DFT results

- Ga5Cu2Ag (space group Cm, no. 8): rev-vdW-DF2 (remark: doubtful: it includes the strain energy of another functional's geometry) formation energy 0.01 eV/atom